{"compound": "atomic F adsorbed on Si-terminated tetragonal WSi2(112)", "method": "detailed balance with unit sticking on optB88-vdW//rev-vdW-DF2", "remark": "the same calculation in rev-vdW-DF2 missed its lab check on binding energies", "log10 of the rate constant for desorption in s⁻¹ at 200 °C": -44.9, "log10 of the rate constant for desorption in s⁻¹ at 300 °C": -34.5, "log10 of the rate constant for desorption in s⁻¹ at 400 °C": -27.2}
{"compound": "Br-transfer step from adsorbed WOBr4 to the W(110) surface, WOBr4* → WOBr3* + Br*", "method": "harmonic transition-state theory on RPBE//rev-vdW-DF2", "remark": "a bond is so stretched that an adsorbate may be little more than its pieces; no saddle, as the path falls straight to the products; a reactant or product has no intact minimum", "lg(k_rev/s⁻¹) at 300 °C, site-normalised, unit coverages": 3.2}
{"compound": "an isolated pair of neutral Hf and Ta atoms", "system": "lowest electronic state found, spin-unrestricted", "method": "scalar-relativistic r²SCAN", "Nα − Nβ at R = 0.9 Å": 1, "Nα − Nβ at R = 1 Å": 1, "Nα − Nβ at R = 1.1 Å": 1, "Nα − Nβ at R = 1.2 Å": 1, "Nα − Nβ at R = 1.3 Å": 1, "Nα − Nβ at R = 1.4 Å": 1}
{"compound": "the gas-phase reaction TiEt(NMe2)3 → Ti(NMe2)3 + Et", "method": "a collision-limit estimate on ωB97M(2)//PBE0-D3(BJ)", "remark": "not checked against measurements", "upper-limit estimate of log10(k∞ / s⁻¹) at T = 200 °C": -9.1, "upper-limit estimate of log10(k∞ / s⁻¹) at T = 300 °C": -4.1, "upper-limit estimate of log10(k∞ / s⁻¹) at T = 400 °C": -0.6}
{"compound": "elementary step AlH2(CH3)* + * → AlH2* + CH3* on Al-terminated RuAl(100)", "method": "harmonic transition-state theory on RPBE//rev-vdW-DF2", "log10(kf/s⁻¹) at 200 °C": -0.2, "log10(kf/s⁻¹) at 300 °C": 2.0, "log10(kf/s⁻¹) at 400 °C": 3.6, "lg(k_rev/s⁻¹) at 300 °C, site-normalised, unit coverages": 5.0, "reactive sticking coefficient at 300 °C (log10)": -0.2}
{"compound": "amorphous SiO2 with 4.1 OH per nm²", "system": "reaction Ru(tmm)(CO)3 → Ru(tmm)(CO)2* + CO (Ru(tmm)(CO)3 = tricarbonyl(trimethylenemethane)ruthenium) at a full inhibitor layer of acetic acid (bound by AcOH + OH* → C2H3O2* + H2O; 3.4 per nm²), less one molecule per cell,, 1.45 nm² cell", "method": "optB88-vdW//r²SCAN+rVV10", "remark": "not checked against measurements; one patch of a glass that a learned potential made; the slab has a lower form", "TS energy relative to separated reactants [eV]": 0.91, "energy barrier with respect to the adsorbed state [eV]": 1.70, "increase in TS energy caused by the inhibitor, relative to the uninhibited surface, each at its best site [eV]": 0.21, "energy change of reaction from isolated reactants to adsorbed products [eV]": 0.72, "net reaction energy with reactants and products at infinite separation [eV]": 1.08}
{"compound": "extra H atom at an interstitial site near the amorphous HfO2/amorphous SiO2 interface", "system": "z = 0.8 Å into a-SiO2 (z = 0 at interface 1), nearest bonded atoms 1 O at q = +1 and 1 Hf at q = -1", "method": "r2SCAN", "remark": "one site in one model; a metastable level in HSE06; the H stays a proton, with its electrons on the stack's own atoms; not converged with the cell's size; the same calculation in HSE06 missed its lab check", "thermodynamic transition level ε(+1/0) relative to the valence band maximum of amorphous HfO2 [eV]": 4.09}
{"compound": "nitrogen-doped t-Hf0.5Zr0.5O2 (P42/nmc), anion-site dopant fraction 6.25%, compensating oxygen-vacancy fraction 3.12% of O sites", "system": "fully relaxed, single Hf16Zr16O58N4 SQS", "method": "LDA", "remark": "the same calculation in r2SCAN+rVV10 missed its lab check", "relative energy with respect to the ferroelectric Pca2_1 phase [meV per formula unit]": -3.3}
{"compound": "a-HfO2 with an OH site density of 6.7 sites/nm²", "system": "reaction [C2H5S]* + HfCl4 → Cl* + [C2H5S]HfCl3 at a full inhibitor layer of ethanethiol (bound by EtSH + OH* → C2H5S* + H2O; 3.3 per nm²), less one molecule per cell,, 1.19 nm² supercell, gas pressure 10 Pa", "method": "transition-state theory on optB88-vdW//r²SCAN+rVV10", "remark": "not checked against measurements; in the adsorbed product the ligand only bridges to the surface; one patch of a glass that a learned potential made; with estimated vibrations", "activation energy from the local Arrhenius slope for gaseous product desorption at 250 °C [eV]": 1.61, "common logarithm of k_des in s⁻¹ for the volatile product at 250 °C": 4.5}
{"compound": "polar orthorhombic (Pca21) ZrO2 with Ti on 12.5% of the cation sites", "system": "film orientation (001), biaxial strain 0%, alloy model: one Zr28Ti4O64 SQS, domain state: single, tensor axes: 1 = long axis, 3 = P direction from the fluorite reference", "method": "LDA", "remark": "not checked against measurements", "33 component of the piezoelectric stress tensor e [C/m²]": -2.22, "31 component of the piezoelectric stress tensor e [C/m²]": -2.33, "32 component of the piezoelectric stress tensor e [C/m²]": -2.27, "15 component of the piezoelectric stress tensor e [C/m²]": -0.42, "24 component of the piezoelectric stress tensor e [C/m²]": 0.87}
{"compound": "gas-phase ion-pair dissociation e⁻ + TiF3Cl → TiF3⁺ + Cl⁻ + e⁻", "method": "r²SCAN-D4//ωB97X-D3(BJ)", "remark": "not checked against measurements", "thermochemical onset at 0 K [eV]": 9.86}
{"compound": "amorphous mixed oxide of indium, gallium and zinc in the atomic proportions 1:1:2", "system": "Zn atom (bonded to 4 O; 3.69 Å from the defect) at an O vacancy (charge 0; the missing O was bonded to 2 Ga and 1 Zn; nearest metals Ga at 1.5 Å, Ga at 1.8 Å, Ga at 3.2 Å, Zn at 3.3 Å and Zn at 3.4 Å)", "method": "HSE06 on r²SCAN geometries", "remark": "such values missed their lab check; a learned potential made the glass; includes a lasting rearrangement of the glass", "⁶⁷Zn quadrupole coupling C_Q (eQV_zz/h) [MHz]": -18.8}
{"compound": "the reaction CH3CCHC(CH2)O* → CH3CCHCCH2* + O* on Al-terminated θ-CuAl2(001)", "method": "optB88-vdW//rev-vdW-DF2", "remark": "the same calculation in rev-vdW-DF2 missed its lab check", "forward activation barrier from the adsorbed reactant [eV]": 0.83}
{"compound": "PO* dissociation to O* and P* on the Mo(110) surface", "method": "RPBE//rev-vdW-DF2", "forward activation barrier from the adsorbed reactant [eV]": 0.13}
{"compound": "the gas-phase reaction PdI2 → PdI + I", "method": "a collision-limit estimate on ωB97M-V//PBE0-D3(BJ)", "remark": "not checked against measurements; unsure, as CCSD(T) disagrees", "upper-limit estimate of log10(k∞ / s⁻¹) at T = 200 °C": 0.5, "upper-limit estimate of log10(k∞ / s⁻¹) at T = 300 °C": 3.2, "upper-limit estimate of log10(k∞ / s⁻¹) at T = 400 °C": 5.0}
{"compound": "first intermediate in the aqueous cleavage of the Si-O bond of Si(OH)F2-OSiH3 (a cluster model of SiO2) by two HF", "system": "3 further explicit waters, etchant at 1 mol/L, its parts already together, associative path; at this point: adduct", "method": "B3LYP-D4/C-PCM", "d(Si–O) for the bond to the leaving group [angstrom]": 1.669}
{"compound": "non-crystalline In-Ga oxide of metal composition In:Ga = 3:1", "system": "O atom (bonded to 4 In; 1.68 Å from the defect) at interstitial H (charge -1; as a hydroxyl; nearest metals In at 2.7 Å, In at 2.7 Å, In at 2.7 Å, In at 2.8 Å and In at 2.9 Å)", "method": "HSE06 on r²SCAN geometries", "remark": "such values missed their lab check; a learned potential made the glass; it may ionize in a larger cell; metals trap two of the electrons, and in HSE06 such forms are almost never as stable as charge +1", "oxygen-17 quadrupolar coupling C_Q [MHz]": 2.87}
{"compound": "an extra Ga atom in hydrogenated amorphous silicon carbonitride (SiCN:H) with 21% H", "system": "charge 0, mean over cells", "method": "HSE06 on r²SCAN geometries", "remark": "not checked against measurements; the glass is a bond-switching model; charge or spin leaves the guest in some cells; the guest binds to a flaw of the glass in some cells", "Em for migration 10 Å away from the lowest-energy site [eV]": 3.58}
{"compound": "monoclinic (P21/c) ZrO2 with Sc on 6.25% of the cation sites and compensating vacancies on 1.56% of the O sites", "system": "clamped to the polar phase's (111) plane at +2% biaxial strain, in its own lowest orientation, one quasi-random Zr30Sc2O63 cell", "method": "r²SCAN+rVV10", "average QTAIM atomic charge of Sc [e]": 2.11, "average QTAIM atomic charge of Zr [e]": 2.68, "average QTAIM atomic charge of O [e]": -1.34}
{"compound": "antiparallel bilayer of WSe2 in AbA BaB stacking", "system": "bottom-up stacking notation, uppercase anions", "method": "rev-vdW-DF2", "remark": "not checked against measurements; sensitive to the choice of valence shells", "interlayer separation measured between the facing planes of atoms [angstrom]": 3.175}
{"compound": "diamond cubic silicon", "system": "substitutional S atom adjacent to an interstitial O atom, charge +1, spin 1/2, about C1 symmetry, nucleus: O with 2 Si at 1.60 to 1.64 Å, part of the defect, 3.88 Å from the atom with the most spin", "method": "HSE06", "principal component of A(¹⁷O) with the smallest absolute value [MHz]": -0.06, "principal component of A(¹⁷O) with the second-largest magnitude [MHz]": 0.11, "¹⁷O principal hyperfine coupling constant (largest in magnitude) [MHz]": -1.42, "core spin-polarisation contribution to A_iso(¹⁷O) [MHz]": 0.31}
{"compound": "the reaction Ru(C2H5)* → Ru(CH3CH)* + H* on Ru(0001)", "method": "rev-vdW-DF2", "C–H distance in the transition state, breaking bond [angstrom]": 1.52, "ν‡ (magnitude of the imaginary frequency, fixed slab) [cm-1]": 853, "net atomic Bader charges summed over the adsorbate in the transition state [e]": -0.14, "change in forward activation energy on including zero-point energy [eV]": -0.13}
{"compound": "the aqueous half-reaction [CrOF4(OH)]⁻ + 3 H⁺ + 3 e⁻ ⇌ [CrF4(H2O)2]⁻", "method": "LC-ωPBE-D3(BJ)/SMD//B3LYP-D4 with no outer waters", "remark": "the same calculation in ωB97M-V/SMD missed its lab check; the method's mean absolute error on like measurements is 0.44 V", "standard potential E° vs. SHE [V]": 2.26}
{"compound": "non-crystalline InGaZnO4 formed by cooling at 270 kelvin per picosecond", "system": "O atom (bonded to 1 In and 3 Zn; 3.10 Å from the defect) at an O vacancy (charge +2; the missing O was bonded to 1 In, 1 Ga and 1 Zn; nearest metals In at 2.6 Å, Zn at 2.7 Å, Zn at 2.8 Å, Ga at 2.9 Å and In at 3.1 Å)", "method": "LAK on r²SCAN geometries", "remark": "such values missed their lab check; a learned potential made the glass; includes a lasting rearrangement of the glass", "oxygen-17 quadrupolar coupling C_Q [MHz]": -2.35}